Calculated properties

We ran PBEsol on MnIrZn2 in I4/mmm and found that its resistivity at 300 K is 9.5 μΩ cm. We ran r2SCAN on Ca2ScAlSe5 in Cmc21 and found that its highest polar longitudinal frequency is 440 cm-1.